Computed values

Ti₃IrRhIn₃ in P6̄, #174; r2SCAN (remark: doubtful: the average over energy may be far from the value at the Fermi level itself, and can even change the other way); density of states N(E) averaged over approximately EF ± 0.2 eV: 0.390 states/eV per atom
NbMo in Imma, #74; PBEsol; density of states N(E) averaged over approximately EF ± 0.2 eV: 0.585 states/eV per atom; ⟨vF⟩: 6.765 10⁵ m/s; polycrystalline shear modulus in the Voigt-Reuss-Hill approximation: 87.63 GPa; modulus of elasticity (Hill average): 233.5 GPa; energy per atom referenced to the CsCl-type structure: 8.54 meV per atom; Poisson's ratio νH in the Hill approximation: 0.333
Mg₂Cu in P6₃/mmc, #194; r2SCAN; density of states N(E) averaged over approximately EF ± 0.2 eV: 0.283 states/eV per atom; isotropically averaged Drude plasma energy: 7.275 eV; ab-plane unscreened plasma frequency: 7.447 eV; Drude plasma energy ħω_p along the c axis: 6.919 eV; product of resistivity and electron mean free path, averaged over directions: 10.66 10⁻¹⁶ Ω m²; resistivity–mean free path product in the basal plane: 10.34 10⁻¹⁶ Ω m²
Mg2Ge in P4/nmm; PBEsol; density of states N(E) averaged over approximately EF ± 0.2 eV: 0.286 states/eV per atom; isotropically averaged Drude plasma energy: 4.486 eV; ab-plane unscreened plasma frequency: 5.024 eV; Drude plasma energy ħω_p along the c axis: 3.144 eV; product of resistivity and electron mean free path, averaged over directions: 18.73 10⁻¹⁶ Ω m²; resistivity–mean free path product in the basal plane: 15.23 10⁻¹⁶ Ω m²
Zr2HfC2N in P-3m1, on the lattice of Zr2NbC2N; MS2; density of states N(E) averaged over approximately EF ± 0.2 eV: 0.164 states/eV per atom
HfSnO in P3m1; r2SCAN+rVV10; density of states N(E) averaged over approximately EF ± 0.2 eV: 0.260 states/eV per atom; ⟨vF⟩: 7.968 10⁵ m/s
TiMoS4 in R3m, -2.4% uniaxial strain along [1-100]; BEEF-vdW; density of states N(E) averaged over approximately EF ± 0.2 eV: 0.226 states/eV per atom; strain energy per atom: 5.541 meV per atom; axial stress under uniaxial loading (tensile positive): -3.590 GPa
CoAuBi₃ in P2₁/m, #11; r2SCAN; density of states N(E) averaged over approximately EF ± 0.2 eV: 0.557 states/eV per atom
RuRh₃ in Pmmm, #47; rSCAN; density of states N(E) averaged over approximately EF ± 0.2 eV: 1.153 states/eV per atom
SrYPt₂ in Amm2, #38; BLYP; density of states N(E) averaged over approximately EF ± 0.2 eV: 0.487 states/eV per atom; ⟨vF⟩: 4.861 10⁵ m/s
Mn₂N in Pnnm, #58; BLYP; density of states N(E) averaged over approximately EF ± 0.2 eV: 0.671 states/eV per atom; degree of spin polarisation around EF: -13.30 %; largest single-site spin moment (m_max): 1.949 Bohr magnetons [measured: Mn2N (orthorhombic, Pbcn): ordered moment = 1.6 μB (for Mn, 120 K)]
Ta₄InGeN₂ in P6̄m2, #187; PBEsol; density of states N(E) averaged over approximately EF ± 0.2 eV: 0.413 states/eV per atom; polycrystalline shear modulus in the Voigt-Reuss-Hill approximation: 86.05 GPa; modulus of elasticity (Hill average): 226.6 GPa; single-crystal elastic constant C11: 281.6 GPa; single-crystal elastic constant C12: 148.6 GPa; single-crystal elastic constant C13: 171.8 GPa
ScRh₂Ag in P4/mmm, #123; LDA; density of states N(E) averaged over approximately EF ± 0.2 eV: 1.173 states/eV per atom; ⟨vF⟩: 3.068 10⁵ m/s
Ti₃Mo₂ in I4/mmm, #139; vdW-DF3-opt1; density of states N(E) averaged over approximately EF ± 0.2 eV: 1.601 states/eV per atom
CaCdGe in P4/nmm; AM05; density of states N(E) averaged over approximately EF ± 0.2 eV: 0.219 states/eV per atom
Zr₂Co₂Ag in Immm, #71, biaxial ε∥ = -1.5%, (001) plane; optB88-vdW+SOC; density of states N(E) averaged over approximately EF ± 0.2 eV: 0.890 states/eV per atom; largest single-site spin moment (m_max): 0.304 Bohr magnetons; maximum on-site orbital magnetic moment (absolute value): 0.026 Bohr magnetons